Calculated properties

1. (110)-oriented cubic Laves phase Rh2Y surface: r²SCAN work function Φ 3.9 eV
2. (103)-oriented B5CN4 surface (Pmma): PBEsol work function Φ 4.5 eV
3. ZrCu2Si2 (I4/mmm), (103) surface: r²SCAN work function Φ 4.4 eV
4. (10-10)-oriented C14 Os2Ce surface: r²SCAN work function Φ 3.0 eV